{"formula": "In-Ga-O in the amorphous phase (In:Ga at. ratio 1:2)", "case": "O atom (bonded to 1 In and 3 Ga; 3.90 Å from the defect) at interstitial H (charge -1; as a hydroxyl; nearest metals Ga at 2.4 Å, Ga at 2.6 Å, In at 2.6 Å, Ga at 2.7 Å and In at 3.0 Å)", "xc": "LAK on r2SCAN geometries", "remark": "such values missed their lab check; a learned potential made the glass; metals trap two of the electrons, and in HSE06 such forms are almost never as stable as charge +1", "quadrupole coupling C_Q of ¹⁷O [MHz]": 2.46}
{"formula": "rhombohedral perovskite LaAlO₃", "case": "complex of substitutional Ca on the La site and the O vacancy, charge +1, atom: Ca with 11 O at 2.44 to 2.87 Å and 2 Al at 3.12 to 3.13 Å, part of the defect", "xc": "HSE06 ΔSCF on r2SCAN geometries", "remark": "such values missed their lab check, which had only other elements", "core-level Ca 2p binding-energy shift (relative to Ca on La's site at charge -1) [eV]": 0.22}
{"formula": "the gas-phase dissociation BH2(NiPr2) → BH(NiPr2) + H", "xc": "PBE0-D3(BJ)//ωB97X-D3(BJ)", "remark": "not checked against measurements", "bond dissociation energy at 0 K [eV]": 4.31}
{"formula": "single In adatom on free-standing pristine monolayer 1H-WSe₂ under 6% biaxial tensile strain", "case": "adatom at its binding site", "xc": "r2SCAN+rVV10", "remark": "this method missed its lab check", "distance from the sheet's mid-plane [Å]": 3.73}
{"formula": "P63mc phase of GaN incorporating 1.2×10²¹ Sn atoms per cm³ in place of 2.78% of its N atoms", "case": "periodic neutral impurities, r2SCAN lattice of the undoped host", "xc": "r2SCAN", "remark": "not checked against measurements", "mean linear lattice strain if the cell were freed [%]": 0.997, "lattice strain along c if the cell were freed [%]": 1.266, "lattice strain perpendicular to c if the cell were freed [%]": 0.862, "linear lattice strain per dopant density [Å³]": 8.16, "calculated change in the band gap from the dopants' lattice strain alone [eV]": -0.214}
{"formula": "(101) surface of α-cristobalite SiO₂ with 4.9 Q³ silanols per nm²", "case": "reaction O-GaMe2* + N2O → O-GaMe(OMe)* + N2 (oxidant's insertion; following O-H* + GaMe3 → O-GaMe2* + CH4; the grafted Ga is bonded to one O and one OH of the surface), lateral cell size 1.63 nm²", "xc": "transition-state theory on RPBE//r2SCAN+rVV10", "remark": "not checked against measurements", "log10 of the rate of crossing the barrier in s⁻¹ (from the gas at 1 Torr, per free site, 100 °C)": -26.3, "log10 of the rate of crossing the barrier in s⁻¹ (from the gas at 1 Torr, per free site, 200 °C)": -20.1, "log10 of the rate of crossing the barrier in s⁻¹ (from the gas at 1 Torr, per free site, 300 °C)": -16.0, "log10 of the rate of crossing the barrier in s⁻¹ (from the gas at 1 Torr, per free site, 400 °C)": -13.1}
{"formula": "InAs (F-43m) at 6.25% Hg occupancy of the In site (1.1×10²¹ Hg atoms per cm³)", "case": "ordered doping with neutral centers, lattice parameters constrained to undoped r2SCAN+rVV10 values, excluding spin-orbit coupling", "xc": "TASK on r2SCAN geometries", "remark": "the same calculation in HSE06 missed its lab check", "calculated change in the band gap on doping (between the host-like band edges) [eV]": -0.132}
{"formula": "monoclinic Ga₂O₃", "case": "complex of substitutional N on the O site and substitutional Si on the Ga site, charge 0, at a 4-fold site of O and a 4-fold site of Ga, Cs symmetry, local vibrational mode: the 3rd highest of 4", "xc": "r2SCAN", "remark": "may lie within the host's longitudinal optical band", "share of the mode's kinetic energy (on an O 1.67 Å from the defect's Si)": 0.49, "share of the mode's kinetic energy (on the defect's Si)": 0.21, "share of the mode's kinetic energy (on the defect's N)": 0.06}
{"formula": "H-decorated N dangling bond with two Si neighbours near the interface of Si₃N₄ on the polar surfaces of GaN", "case": "interface 1, GaN (0001) (Ga face)/amorphous Si₃N₄, d = 2.7 Å into the Si₃N₄", "xc": "r2SCAN", "remark": "one site in one model; the carrier is trapped on other atoms nearby; a lower structure may be missing; a form with H as a separate proton is probably lower; not checked against measurements", "binding energy (positive if bound) relative to interstitial H 1.8 Å into the amorphous Si3N4 (Fermi level at the VBM of GaN) [eV]": -0.45}
{"formula": "reaction of gaseous Co(CO)₄ with 6 SiH₂Cl₂(g) to give solid CoSi₂, 4 SiHCl₃(g), 4 CO(g) and 4 H₂(g)", "xc": "ωB97M-V with measured sublimation enthalpies and rev-vdW-DF2's formation energy of the solid", "remark": "this method missed its lab check", "reaction enthalpy at 298 K [eV]": -1.85}
{"formula": "[AsO₂(H₃SiO₄)₂]⁻ in aqueous solution", "case": "tetrahedral, singlet, ligand bound by 2 O, protonated at O ×6; ligand, in any protonation state: silicate", "xc": "B3LYP-D4/C-PCM with no outer waters", "O-H bond length of the most positive H [Å]": 0.970, "zero-point energy [kJ/mol]": 270.3, "coordination number of As": 4}
{"formula": "reaction Rh(cod)(Cp)* → Rh(cod)* + (Cp)* on Rh(211) precovered with 1.1 (Cp) per nm²", "case": "1.78 nm² cell, cod: 1,5-cyclooctadiene", "xc": "r2SCAN+rVV10//rev-vdW-DF2", "remark": "the same calculation in rev-vdW-DF2 missed its lab check on clean surfaces' barriers; an adsorbate's ring lies on the surface, and has nearly left its metal; the slab's lower magnetic state isn't used", "activation barrier from the adsorbed reactant [eV]": 0.36}